Simulation summary

Within DFT (r2SCAN), an O atom (bonded to 3 Ga; 2.68 Å from the defect) at an O vacancy (charge 0; the missing O was bonded to 1 In and 2 Ga; nearest metals In at 1.6 Å, Ga at 1.7 Å, Ga at 2.4 Å, Ga at 3.2 Å and Ga at 3.7 Å) in a-InGaO (In:Ga = 1:2) (remark: such values missed their lab check; a learned potential made the glass) is found to have a ¹⁷O quadrupolar coupling constant C_Q of 4.44 MHz and a quadrupole asymmetry parameter η of 0.38.

Within DFT (r2SCAN), an O atom (bonded to 3 In; 3.59 Å from the defect) at interstitial H (charge -1; as a hydroxyl; nearest metals Ga at 2.3 Å, Ga at 2.5 Å, In at 2.5 Å, In at 3.2 Å and In at 3.2 Å) in a-InGaO (In:Ga = 1:1) (remark: such values missed their lab check; a learned potential made the glass; metals trap two of the electrons, and in HSE06 such forms are almost never as stable as charge +1; includes a lasting rearrangement of the glass) is found to have a ¹⁷O quadrupolar coupling constant C_Q of 5.47 MHz and a quadrupole asymmetry parameter η of 0.21.

An O atom (bonded to 2 In and 2 Zn at 1.97 to 2.20 Å) in a-InZnO (In:Zn = 1:1) (melt-quench model no. 7, without defects) was studied in DFT (r2SCAN) (remark: such values missed their lab check; a learned potential made the glass), where its ¹⁷O quadrupolar coupling constant C_Q equals -2.13 MHz and its quadrupole asymmetry parameter η equals 0.72.

An O atom (bonded to 3 Ga; 3.17 Å from the defect) at an O vacancy (charge 0; the missing O was bonded to 3 Ga; nearest metals Ga at 1.6 Å, Ga at 1.8 Å, Ga at 2.1 Å, Ga at 3.1 Å and Ga at 3.3 Å) in amorphous Ga2O3 was studied in LAK on r2SCAN geometries (remark: such values missed their lab check; a learned potential made the glass; the sign means little, as η is near 1), where its ¹⁷O quadrupolar coupling constant C_Q equals -4.50 MHz.

Within LAK on r2SCAN geometries, an O atom (bonded to 2 Ga and 1 Zn; 3.17 Å from the defect) at an O vacancy (charge 0; the missing O was bonded to 2 Ga and 1 Zn; nearest metals Ga at 1.4 Å, Zn at 1.7 Å, Ga at 1.8 Å, Zn at 3.3 Å and Ga at 3.5 Å) in amorphous Ga-Zn oxide (Ga:Zn = 2:1) (remark: such values missed their lab check; a learned potential made the glass) is found to have a ¹⁷O quadrupolar coupling constant C_Q of 4.36 MHz.

Within DFT (r2SCAN), an O atom (bonded to 3 In and 1 Zn at 2.07 to 2.23 Å) in a-InZnO (In:Zn = 5:1) (melt-quench model no. 4, without defects) (remark: such values missed their lab check; a learned potential made the glass) is found to have a ¹⁷O quadrupolar coupling constant C_Q of 1.19 MHz and a quadrupole asymmetry parameter η of 0.50.

Within DFT (r2SCAN), an O atom (bonded to 1 Ga and 2 Zn at 1.81 to 1.98 Å) in a-GaZnO (Ga:Zn = 1:1) (melt-quench model no. 4, without defects) (remark: such values missed their lab check; a learned potential made the glass) is found to have a ¹⁷O quadrupolar coupling constant C_Q of 5.25 MHz and a quadrupole asymmetry parameter η of 0.72.

An O atom (bonded to 3 In and 1 Zn; 2.87 Å from the defect) at interstitial H (charge +1; as a hydroxyl; nearest metals In at 2.6 Å, Ga at 2.6 Å, In at 2.7 Å, In at 3.1 Å and In at 3.2 Å) in a-InGaZnO (In:Ga:Zn = 2:1:3) was studied in LAK on r2SCAN geometries (remark: such values missed their lab check; a learned potential made the glass; includes a lasting rearrangement of the glass), where its ¹⁷O quadrupolar coupling constant C_Q equals 2.13 MHz.

An O atom (bonded to 4 In; 2.87 Å from the defect) at interstitial H (charge -1; as H on metal; nearest metals In at 1.7 Å, In at 2.1 Å, In at 2.9 Å, Ga at 3.0 Å and In at 3.6 Å) in amorphous In-Ga oxide (In:Ga = 3:1) was studied in HSE06 on r2SCAN geometries (remark: such values missed their lab check; a learned potential made the glass; usually not the lowest form at this charge; includes a lasting rearrangement of the glass; the sign means little, as η is near 1), where its ¹⁷O quadrupolar coupling constant C_Q equals -1.75 MHz.

Within DFT (r2SCAN), an O atom (bonded to 3 Ga; 3.59 Å from the defect) at an O vacancy holding one H (charge -1; as H on metal; the missing O was bonded to 1 In and 2 Ga; nearest metals In at 1.9 Å, Ga at 2.0 Å, Ga at 2.8 Å, Ga at 3.5 Å and Ga at 3.6 Å) in a-InGaO (In:Ga = 1:5) (remark: such values missed their lab check; a learned potential made the glass; it may ionize in a larger cell; metals trap two of the electrons, and in HSE06 such forms are almost never as stable as charge +1) is found to have a ¹⁷O quadrupolar coupling constant C_Q of 5.22 MHz and a quadrupole asymmetry parameter η of 0.17.

Within LAK on r2SCAN geometries, an O atom (bonded to 1 In and 2 Ga; 2.79 Å from the defect) at an O vacancy with one H 2.8 Å away (charge -1; as H on metal; the missing O was bonded to 2 In and 2 Ga; the metals nearest to the vacant site are In at 1.8 Å, Ga at 1.9 Å, In at 2.2 Å, Ga at 2.5 Å and Ga at 3.6 Å) in amorphous In-Ga oxide (In:Ga = 2:1) (remark: such values missed their lab check; a learned potential made the glass; metals trap two of the electrons, and in HSE06 such forms are almost never as stable as charge +1; includes a lasting rearrangement of the glass) is found to have a ¹⁷O quadrupolar coupling constant C_Q of 4.26 MHz.

An O atom (bonded to 2 Ga and 1 Zn at 1.82 to 1.99 Å) in amorphous Ga-Zn oxide (Ga:Zn = 5:1) (defect-free, quenched sample 5) was studied in DFT (r2SCAN) (remark: such values missed their lab check; a learned potential made the glass), where its ¹⁷O quadrupolar coupling constant C_Q equals 5.57 MHz and its quadrupole asymmetry parameter η equals 0.55.